DFT results

HSE06//r²SCAN+rVV10 predicts that a single B adatom on monolayer h-BN (remark: the same calculation in r2SCAN+rVV10 missed its lab check on barriers) has a hopping barrier along the easiest diffusion direction of 0.322 eV.
RPBE gives a single Ni adatom on W(211) (remark: the same calculation in r2SCAN+rVV10 missed its lab check on barriers) a hopping barrier along the easiest diffusion direction of 0.434 eV and an E_a for hopping along the second-fastest diffusion direction of 0.996 eV.
r²SCAN+rVV10 predicts that a single Re adatom on Al(111) (remark: this method missed its lab check on barriers; the adatom is metastable, as it's lower once it enters or rearranges the surface; functionals disagree on its spin) has a hopping barrier along the easiest diffusion direction of 0.280 eV and an exchange diffusion barrier with a surface atom of 0.100 eV.
DFT (PBEsol) predicts that a single Mn adatom on 1.5%-biaxially-tensile-strained graphene (remark: the same calculation in r2SCAN+rVV10 missed its lab check on barriers; a closer site of lower spin may have been missed) has a hopping barrier along the easiest diffusion direction of 0.122 eV.
RPBE gives an isolated Ti adatom on strained Co(0001) (in-plane ε_xx = ε_yy = −1.5%) (remark: not checked against measurements) a hopping barrier along the easiest diffusion direction of 0.171 eV.
RPBE gives an isolated Ga adatom on Ir(100) (remark: the same calculation in r2SCAN+rVV10 missed its lab check on barriers) a hopping barrier along the easiest diffusion direction of 0.691 eV and an exchange diffusion barrier with a surface atom of 1.317 eV.
DFT (PBEsol) gives a single Co adatom on Ru(0001) with a quarter monolayer of N (remark: not checked against measurements; a lower route may have been missed; the added element's arrangement is assumed) a hopping barrier along the easiest diffusion direction of 0.514 eV.
RPBE gives a single W adatom on Cu(100) with Ag in a quarter of its top layer (remark: not checked against measurements; the adatom is metastable, as it's lower once it enters or rearranges the surface; the added element's arrangement is assumed) a hopping barrier along the easiest diffusion direction of 0.617 eV and an exchange diffusion barrier with a surface atom of 0.262 eV.
r²SCAN+rVV10 predicts that an isolated V adatom on Pd(111) (remark: this method missed its lab check on barriers; functionals disagree on its spin; the slab's magnetism may be an artefact) has a hopping barrier along the easiest diffusion direction of 0.123 eV.
HSE06//r²SCAN+rVV10 predicts that an isolated Al adatom on the bare MgO(100) surface (remark: the same calculation in r2SCAN+rVV10 missed its lab check on barriers) has a hopping barrier along the easiest diffusion direction of 0.441 eV.
DFT (PBEsol) predicts that a single Pt adatom on monolayer WS2 under 1.5% of biaxial tension (remark: the same calculation in r2SCAN+rVV10 missed its lab check on barriers) has a hopping barrier along the easiest diffusion direction of 0.800 eV.
DFT (PBEsol) predicts that a single Au adatom on monolayer MoTe2 (remark: the same calculation in r2SCAN+rVV10 missed its lab check on barriers) has a hopping barrier along the easiest diffusion direction of 0.153 eV.
DFT (PBEsol) predicts that an isolated Ga adatom on Ta(110) (remark: the same calculation in r2SCAN+rVV10 missed its lab check on barriers) has a hopping barrier along the easiest diffusion direction of 0.393 eV.
r²SCAN+rVV10 predicts that a single Cr adatom on bare CoSi2(111), ending in a Si-Co-Si trilayer (remark: this method missed its lab check on barriers; functionals disagree on its spin) has a hopping barrier along the easiest diffusion direction of 1.159 eV.
rev-vdW-DF2 predicts that a single N adatom on the clean (0001) surface of α-quartz SiO2, reconstructed into siloxane bridges (remark: the same calculation in r2SCAN+rVV10 missed its lab check on barriers; the adatom is metastable, as it's lower once it enters or rearranges the surface) has a hopping barrier along the easiest diffusion direction of 0.011 eV and an E_a for hopping along the second-fastest diffusion direction of 0.016 eV.
r²SCAN+rVV10 gives one Ga atom adsorbed on the Ta-terminated side of a clean θ-TaN(0001) slab (remark: this method missed its lab check on barriers; the slab's magnetism may be an artefact) a hopping barrier along the easiest diffusion direction of 0.275 eV.